Computed values

Task: estimate the PBEsol+DMFT result for CrSbSe (space group P2_13).
Answer: maximum PM-phase persistent d-shell moment 3.518 Bohr magnetons and largest instantaneous d-electron local moment 3.711 Bohr magnetons

Task: estimate the r2SCAN meta-GGA result for the (010) facet of SrMn2F6 (space group C2/m) (4.1 Å thick) (remark: not the ground state).
Answer: magnetic moment per atom 1.11 Bohr magnetons per atom

Q: What does r2SCAN meta-GGA give for Zn substituting for In in Ni3InN (space group Pm-3m) (1 in 8)?
A: The lattice constant a is 3.823 Å, the avg. dopant–NN distance (12 neighbors) is 2.664 Å and the relative change in volume per atom is -1.078 %.

Task: estimate the r2SCAN meta-GGA result for Mn(Fe) (site 1 of 4) in Fe7PtNi6 (space group P4/mmm) (14.3% Mn doping).
Answer: near-Fermi-level density of states (DOS, window half-width ≈ 0.4 eV) 0.617 states/eV per atom, degree of spin polarisation around EF -49.95 %, total magnetic moment per cell 24.85 Bohr magnetons and largest atomic spin magnetic moment 3.531 Bohr magnetons

Q: What does r2SCAN meta-GGA give for Sb substituting for W (next to 4 S and 2 Se) in a sheet of WSSe (12.5% Sb)?
A: The theoretical max. energy gap near EF is 0.488 eV and the theoretical electronic gap between occupied and empty levels is 0.000 eV.

Task: estimate the HSE12 result for P(N) in La2ZnN2 (space group I4/mmm) (sublattice concentration 1/10).
Answer: near-Fermi-level density of states (DOS, window half-width ≈ 0.4 eV) 0.231 states/eV per atom

Q: What does OFR2 give for the (100) facet of V2MoB4 (space group Immm) (7.5 Å thick)?
A: The work function is 4.59 eV.

Task: estimate the r²SCAN+SOC result for neutral In(Cu) (site 2 of 2) in Cu6Zn6In (space group C2/m) (26 atoms per supercell).
Answer: near-Fermi-level density of states (DOS, window half-width ≈ 0.4 eV) 0.202 states/eV per atom

Task: estimate the DFT (PBEsol) result for neutral Au(Ga) in Ba5Au2Ga (space group I4/mcm) (32 atoms per supercell).
Answer: near-Fermi-level density of states (DOS, window half-width ≈ 0.4 eV) 0.988 states/eV per atom

Q: What does r2SCAN meta-GGA give for Ta substituting for V (site 1 of 4) in TiV8Mo3 (space group P3m1) (1 in 24)?
A: The near-Fermi-level density of states (DOS, window half-width ≈ 0.4 eV) is 0.738 states/eV per atom.

Q: What does DFT (PBEsol) give for AgGaSeSO8 (space group Cm)?
A: The heat of formation is -1.11 eV/atom.

Task: estimate the DFT (PBEsol) result for neutral Ge(Si) (site 1 of 3) in Sn2GeSi (space group Cm) (24-atom cell, chemical potentials of the pure elements).
Answer: formation enthalpy -0.16 eV

Q: What does HSE06 hybrid DFT give for the (100) facet of Mn4GaAl (space group Cmmm) (7.8 Å thick)?
A: The near-Fermi-level density of states (DOS, window half-width ≈ 0.2 eV) is 0.307 states/eV per atom and the largest atomic spin magnetic moment is 3.908 Bohr magnetons.

Q: What does HSE06 hybrid DFT give for Ta2O3 (space group R-3)?
A: The theoretical band-gap energy is 1.01 eV.

Task: estimate the DFT (PBEsol) result for Cd substituting for Al in In3GaAl2N6 (space group C2) (1 in 8).
Answer: substitution energy E_sub 5.22 eV

Task: estimate the r2SCAN meta-GGA result for neutral Va(Sc) in Sc2ZrGaN (space group P4/mmm) (30 atoms per supercell).
Answer: average outward relaxation of the first-neighbor shell around the defect 0.010 Å and max. displacement of host atoms 0.240 Å

Task: estimate the HSE06 hybrid DFT result for the (110) facet of Fe2CoPtNi2 (space group P4mm) (3.6 Å thick) (remark: doubtful: it includes the strain energy of another functional's geometry).
Answer: surface energy γ 1.81 J/m^2

Q: What does optB88-vdW give for neutral Va(Au) in FeRh4AuGa2 (space group P4/mmm) (32-atom cell, chemical potentials of the pure elements) (remark: doubtful: it includes the strain energy of another functional's geometry)?
A: The formation enthalpy is 0.65 eV.

Q: What does r2SCAN meta-GGA give for NbCo (space group Pmma)?
A: The theoretical band-gap energy is 0.00 eV.

Task: estimate the r²SCAN+D3(BJ)-ATM result for neutral Va(C) (site 2 of 4) in Ta6NbVC4 (space group P3m1) (48 atoms per supercell) (remark: doubtful: the moment doesn't fit the electron count, so bands are partly filled on this k-mesh).
Answer: total magnetic moment per cell 1.521 Bohr magnetons and largest atomic spin magnetic moment 0.579 Bohr magnetons

Task: estimate the PET-OMAD-S (machine-learned potential) result for Zn4SnPbTe8 (space group Amm2).
Answer: compression modulus 34 GPa

Q: What does DFT-LDA give for AgInSn (space group F-43m) (remark: doubtful: it includes the strain energy of another functional's geometry)?
A: The heat of formation is -0.02 eV/atom.

Q: What does HISS give for neutral Ba(i) in BaPt2Ga2 (space group I4/mmm) (25 atoms per supercell)?
A: The near-Fermi-level density of states (DOS, window half-width ≈ 0.4 eV) is 0.347 states/eV per atom.

Q: What does HSE06 hybrid DFT give for the (001) facet of Fe2Pd8Au (space group C2/m) (11.8 Å thick)?
A: The magnetic moment per atom is 0.87 Bohr magnetons per atom.